{"compound": "diamond cubic Si", "system": "Ru_i, charge 0, spin 1, about Td symmetry, nucleus: Si with 4 Si at 2.33 to 2.35 Å, 4.79 Å from the atom with the most spin, mean of 4 alike", "method": "r²SCAN on HSE06 geometries", "remark": "the isotropic part lacks core polarization", "isotropic ²⁹Si hyperfine coupling a [MHz]": 4.51, "axial ²⁹Si hyperfine coupling b (A∥ = a + 2b) [MHz]": 0.18}